Computed values

Within DFT-r2SCAN, an ordered alloy with titanium at a site fraction x = 1/16 on the molybdenum sublattice of Mo in Im3̄m (neutral Mo15Ti cell of symmetry Pm-3m, in tension along [100], other stresses relaxed) is found to have a spacing of the Mo-Mo neighbours stretched most by the load at 0% strain in tension of 3.160 Å, a spacing of the Mo-Mo neighbours stretched most by the load at 1% strain in tension of 3.194 Å, a spacing of the Mo-Mo neighbours stretched most by the load at 2.5% strain in tension of 3.243 Å, a spacing of the Mo-Mo neighbours stretched most by the load at 5% strain in tension of 3.327 Å, a spacing of the Mo-Mo neighbours stretched most by the load at 7.5% strain in tension of 3.410 Å and a spacing of the Mo-Mo neighbours stretched most by the load at 10% strain in tension of 3.493 Å.

Within r2SCAN on HSE06 geometries, Bi on Si's site next to Se on Si's site in diamond cubic Si in Fd-3m (charge 0, spin 1/2, about C3v symmetry) (remark: probably depends on the cell's size) is found to have a total bismuth spin population of 0.01 electrons, a total selenium spin population of 0.03 electrons and a total silicon spin population of 0.97 electrons.

Within HSE06-D3(BJ)//r2SCAN+rVV10, the reaction Cr(hfac)3* → Cr vacancy + Cr(hfac)3(g) at a top Cr atom (originally bonded to 5 F) on five-coordinate site of CrF₃(011̄2) (1.27 nm² cell) (remark: not checked against measurements; a state may be metastable; crowded by its periodic images; includes a rearrangement of the surface) is found to have an energy required for desorption of the etch product of 2.55 eV.

single yttrium adatom on suspended monolayer SnS₂ (1T polytype) without defects was studied in HSE06+rVV10 on r2SCAN+rVV10 geometries (remark: the same calculation in r2SCAN+rVV10 missed its lab check; may not be converged; a lower state that displaces an atom of the sheet isn't counted), where its adsorption energy at the most stable site, relative to the isolated atom (positive = bound) equals 5.85 eV.

Within DFT-r2SCAN, polar orthorhombic (Pca21) HfO2 with Sc on 6.25% of the cation sites and compensating vacancies on 1.56% of the O sites ((001) film at -2% biaxial strain, one quasi-random Hf30Sc2O63 cell, uniform polarization reversal with the polar and spacer layers swapping roles) (remark: the same calculation in r2SCAN+rVV10 missed its lab check; real films switch at far lower fields) is found to have a homogeneous-switching coercive field from the path's steepest slope, forward of 16.2 MV/cm and an intrinsic coercive field for backward switching, from the steepest slope of the energy path of 15.2 MV/cm.

Within HSE06 on r2SCAN geometries, an In atom (bonded to 5 O; 3.74 Å from the defect) at an O vacancy (charge 0; the missing O was bonded to 1 In and 3 Zn; nearest metals Zn at 1.5 Å, Zn at 1.6 Å, Zn at 1.6 Å, In at 2.4 Å and Zn at 3.6 Å) in amorphous In-Ga-Zn oxide (In:Ga:Zn = 1:1:4) (remark: such values missed their lab check, which had only other elements; a learned potential made the glass) is found to have a QCC C_Q for In-115 of 162 MHz.

A substitutional vanadium impurity at the Al site in rhombohedral LaAlO₃ in R3̄c (net spin 1 μB at charge +1 and 2 μB at charge 0) was studied in DFT-HSE06 (remark: such values missed their lab check), where its free-to-bound emission linewidth at 0 K (electron capture in charge state +1) equals 0.54 eV and its luminescence band width at 0 K for capture of a hole by the defect with charge 0 equals 0.52 eV.

Within PBEsol ΔSCF on r2SCAN+rVV10 geometries, a Si atom (in C5H16NSi2; bonded to N and 2 C, and to N of the surface) of reacted SiMe3(NHSiMe3) (split into C5H16NSi2 (on Al and N) and CH3 (on Al)) on clean AlN(101̄0) slab (coverage 0.59 per nm²) (remark: its lab check passed, but had no case like this; other products may be lower) is found to have a Si 2p3/2 BE (vs. E_vac of the adsorbate-free surface, one-point calibration to experiment) of 106.21 eV.

Within a mean-field microkinetic model on r2SCAN+rVV10//rev-vdW-DF2 (worse than guessing on published processes), thermal ALD CoSi₂ (substrate: CoSi₂(110), termination: Co/Si, pulse order: Co(iPr-dad)2, Si₃H₈) (doses: 10 Pa for 2 s then 100 Pa for 10 s, with 5 s purges, iPr-dad: 1,4-diisopropyl-1,4-diazabutadiene) (remark: this model missed its lab check; the model has no sink for the precursor's carbon, so any that stays limits growth; no growth of CoSi2, with solid Si3N4 favoured; that may be false, as this functional puts deposition too far uphill) is found to have a net number of Co atoms deposited per unit area per cycle at 400 °C of 0.00 atoms/nm² and a net number of Si atoms deposited per unit area per cycle at 400 °C of 0.00 atoms/nm².

Within rev-vdW-DF2, the reaction Cu(dmap)2* → Cu(dmap)* + dmap* on Al-terminated θ-CuAl2(001) precovered with 21.9 Cu per nm² (1.83 nm² cell, dmap: 1-dimethylamino-2-propoxide) (remark: this method missed its lab check on clean surfaces' barriers; the layer has a lower arrangement that the search missed; the saddle has no imaginary mode on a rigid slab; the layer rearranges into a lower form than its reference; the layer is metastable) is found to have a transition-state energy referenced to the vapour-phase reactant of -3.90 eV.

An O atom (of a hydroxyl; neighbours Zn at 2.01 Å (which has 5 O), Zn at 2.09 Å (6 O), Zn at 2.40 Å (6 O); H at 0.965 Å; 0.97 Å from the defect) at interstitial H (charge -1; as a hydroxyl; nearest metals Zn at 2.4 Å, Zn at 2.6 Å, Ga at 2.7 Å, In at 2.7 Å and In at 3.0 Å) in In-Ga-Zn oxide (amorphous, 3:2:1 metal atomic ratio) was studied in DFT-r2SCAN (remark: not checked against measurements; a learned potential made the glass; metals trap two of the electrons, and in HSE06 such forms are almost never as stable as charge +1; includes a lasting rearrangement of the glass; without the cell's charged background, about 0.2 eV higher per unit of positive charge; with the core hole its sign may differ), where its O 1s binding energy shift without final-state effects, relative to the O average in the defect-free film equals 0.02 eV and its initial-state ΔBE(O 1s) vs. the same atom without the defect equals 0.10 eV.

Within DFT-HSE06, Cu on Ga's site near the interface of amorphous Al2O3 on amorphous InGa3Zn2O8 (0.4 Å into the amorphous InGa3Zn2O8 from interface 1, at a site bonded to 4 O) (remark: one site in one model; includes a wider rearrangement of the stack; involves a charge at which the stack's own anions bond to each other; not converged with the cell's size; an unsure charge correction; a broken-symmetry spin state; its depth differs with its charge) is found to have a thermodynamic transition level ε(+4/-1) relative to the valence band maximum of amorphous InGa₃Zn₂O₈ of 1.35 eV, an E_CBM(a-InGa₃Zn₂O₈) − ε(+4/-1) of 1.51 eV, a thermodynamic transition level ε(+4/-1) relative to the valence band maximum of amorphous Al₂O₃ of 1.09 eV and an E_CBM(a-Al₂O₃) − ε(+4/-1) of 4.35 eV.